## 3C-silicon carbide, diffusion of the As_Si-V_Si complex, q=0, unpaired electrons: 1
RPA+ on HSE06's orbitals results
remark: In earlier runs, with structures that HSE06 relaxed itself, its barrier was 4.90 eV, so r2SCAN's may not suit this or the later methods; The program warned of lost_moment; this method missed its lab check
migration energy for three-dimensional diffusion: 4.91 eV

## tetragonal zirconium oxide, B_i migration, q=+3
RPA+ on HSE06's orbitals results
remark: With this defect the whole of the smaller supercell can distort from the tetragonal structure, and fall in r2SCAN by 0.2 eV; In earlier runs, with structures that HSE06 relaxed itself, its barrier was 1.13 eV, so r2SCAN's may not suit this or the later methods; this method missed its lab check
barrier height for (0 0 1) in-plane migration: 1.24 eV

## zircon-type hafnium orthosilicate, diffusion of the S_O-V_O complex, q=+2
r²SCAN results
remark: this method missed its lab check
migration energy for three-dimensional diffusion: 2.47 eV

## BeO, F migration by the interstitial mechanism, wurtzite, charge +1
CCSD(T) embedded in RPA+ results
remark: At the highest saddle the closed shell isn't the lowest electronic state; A doubles amplitude reaches 0.20, so one determinant may be a poor start; this method missed its lab check
migration energy for three-dimensional diffusion: 2.68 eV

## Y2O3 in Ia-3, Sb migration by the interstitial mechanism, bixbyite, charge +5
HSE results
remark: r2SCAN's barrier changed by -0.42 eV from the smaller supercell to the larger, so it may not be converged in the cell's size; In r2SCAN a form with the displaced host atom further from the guest, or the host further rearranged, lies up to 0.3 eV below the lowest compact form
migration barrier in all three dimensions: 1.88 eV

## α-quartz silicon dioxide in P3221, No. 154, K_i migration, q=+1
r²SCAN results
E_mig along [0 0 1]: 0.20 eV
3D migration energy E_m (upper bound): 1.28 eV

## tetragonal strontium titanium oxide, Ni_i migration, q=+2
RPA+ on r2SCAN's orbitals results
remark: At the highest saddle the closed shell isn't the lowest electronic state; If the spin changes on the way, to 2 unpaired electrons, the barrier in r2SCAN could be as low as 1.77 eV; If the spin changes on the way, to 2 unpaired electrons, the barrier in HSE06 could be as low as 1.78 eV; r2SCAN's gap at that k-point is only 0.37 eV in one structure, and the RPA is unsure at small gaps; this method missed its lab check
migration energy for three-dimensional diffusion: 2.64 eV

## monoclinic AgZnGaSe3 in Cm, No. 8, Ag vacancy migration, ion charge: 1, path: the easiest
r2SCAN+rVV10 on a learned potential's paths results
activation energy for migration: 0.60 eV